First-principles data

[DFT-HSE06] ordered Ga₀.₅Al₀.₅As (No. 1), neutral antisite gallium on the aluminum sublattice (site 1 of 2), 36 atoms/cell: calculated widest gap in the density of states around E_F = 1.765 eV, calculated gap between the highest occupied and lowest unoccupied levels = 1.765 eV
[r2SCAN+rVV10] Al₄CuPt (No. 123), neutral platinum interstitial, 24 atoms/cell: near-Fermi-level density of states (DOS, window half-width ≈ 0.4 eV) = 0.316 states/eV per atom
[optB88-vdW] ordered W₀.₂₅Mo₀.₇₅S₂ (No. 25), scandium at the molybdenum position (site 2 of 3), substitution level 1/6 (remark: doubtful): total spin moment per cell = 0.952 μB
[DFT-PBEsol] CuSrSb (No. 194), neutral antisite copper on the antimony sublattice, 24-atom supercell, referenced to the pure elements: formation enthalpy = 3.05 eV
[HSEsol] titanium orthosilicate (No. 65), (010) slab, 9.5 Å thick film: electron affinity (EA) = 6.53 eV
[DFT (LDA)] SnSi₂CGe₂ (No. 1), bismuth at the tin position (next to 2 C and 2 Ge), substitution level 1/6 (remark: doubtful: it includes the strain energy of another functional's geometry): ΔE_sub = 0.23 eV
[DFT-PBEsol] TaWN2 (P-6m2): cell volume per atom = 10.3 Å3/atom
[MACE-MPA-0 (machine-learned potential)] Ta₂HfV₂C₅ (No. 44): bulk modulus K = 309 GPa
[DFT-PBEsol] ordered Ba₀.₅Sr₀.₅MnO₃ (No. 187) (remark: not the ground state): largest single-site spin moment (m_max) = 2.392 μB
[revPBE] Ti5SiN8 (I-4): calculated widest gap in the density of states around E_F = 1.136 eV, calculated gap between the highest occupied and lowest unoccupied levels = 1.136 eV
[r2SCAN+rVV10] O3-type sodium chromium disulfide: calculated widest gap in the density of states around E_F = 1.759 eV, calculated gap between the highest occupied and lowest unoccupied levels = 1.759 eV
[DFT-r2SCAN] YLaGeI₂ (No. 160) (remark: doubtful: it includes the strain energy of another functional's geometry): E_f = -1.56 eV atom⁻¹
[DFT-PBE] GaAlSb2 (Cm), (010) surface, 8.2 Å film: vacuum work function = 4.39 eV
[DFT-PBEsol] In2AlN3 (Cmc21), (100) surface, 10.2 Å film: mean NN distance = 1.965 Å, film thickness measured between the outermost atomic centers = 8.287 Å, minimum atomic pair distance r_min = 1.877 Å
[PBE+D3(BJ)] SnGeSe4 (P2/m), sheet, 1 layer: ionisation energy = 5.72 eV
[rev-vdW-DF2] NbTi₄N₅ (No. 12), neutral nitrogen vacancy (next to 2 Nb and 4 Ti), 30-atom supercell, referenced to the pure elements (remark: doubtful: it includes the strain energy of another functional's geometry): formation enthalpy = 2.69 eV
[DFT-r2SCAN] ordered Sn₀.₇₅Ge₀.₂₅O₂ (No. 71), neutral antisite germanium on the tin sublattice (site 2 of 2), 24 atoms/cell: avg. 1NN radial relaxation around the defect (+ outward, − inward) = -0.096 Å, maximum host-atom displacement Δr_max = 0.124 Å
[r2SCAN+rVV10] lead bromide (No. 62): direction-averaged hole mass m_h (harmonic mean) = 1.084 m₀
[DFT-PBE] Be₂CaCS (No. 156), (112̄0) slab, 5.1 Å thick film: surface energy γ = 0.72 J/m²
[rSCAN] SnHfSr₂O₆ (No. 87): electron effective mass m* = 0.39 m₀
[DFT-PBE] tantalum carbide (No. 186), gallium at the tantalum position (site 2 of 2), substitution level 1/16: ΔE_sub = 2.06 eV
[DFT (LDA)] fcc cobalt, (110) slab, 6.2 Å thick film: vacuum work function = 4.90 eV; vs measured: Co (fcc, Fm-3m): work function = 5 eV
[DFT (LDA)] cesium hexafluorosilicate (No. 225), (110) slab, 12.5 Å thick film (remark: doubtful: it includes the strain energy of another functional's geometry): surface energy γ = 0.24 J/m²
[DFT-PBEsol] Al₂InScO₆ (No. 164), neutral aluminum interstitial, 30-atom supercell, referenced to the pure elements (remark: doubtful): formation enthalpy = 6.22 eV
[PBE+D3(BJ)] Si₂CGe (No. 160), (112̄0) slab, 8.5 Å thick film: vacuum work function = 4.59 eV
[DFT-PBE] Ta₄C₅ (No. 87), (001) slab, 4.4 Å thick film: vacuum work function = 4.35 eV
[PET-OMat-S (machine-learned potential)] NbP (I41md), neutral P-on-Nb antisite, 36-atom cell, P-rich: formation enthalpy = 1.44 eV
[DFT-PBEsol] NiFeB₂, (010) thin film, about 7 Å thick, orientation given in the ordered crystal's axes, with cobalt in place of the outermost iron: mean NN distance = 1.925 Å, separation of the outermost nuclei along the surface normal = 5.700 Å, distance from a substituted site to the nearest host atom in the film = 2.008 Å
[DFT-PBEsol] CuAl (No. 166), tin at the aluminum position, substitution level 1/16: near-Fermi-level density of states (DOS, window half-width ≈ 0.4 eV) = 0.319 states/eV per atom
[DFT (LDA)] chalcopyrite copper gallium diselenide (No. 122): E_f = -0.46 eV atom⁻¹; vs measured: formation enthalpy = -0.8203 eV/atom
[revPBE] ordered PtGe₀.₅Si₀.₅ (No. 11), (010) slab, 3.6 Å thick film: vacuum work function = 4.75 eV
[PBE+D3(BJ)] 2H-SiC (P63mc), Ge substituting for C, 1 in 18 (remark: doubtful: it includes the strain energy of another functional's geometry): ΔE_sub = 4.44 eV